Computed values

monoclinic Co₂NiCu₂ (#12) by r2SCAN → density of states within about 0.2 eV of the Fermi level 0.705 states/eV per atom, spin polarisation near the Fermi level -60.01 %, largest spin moment on one atom 1.895 μB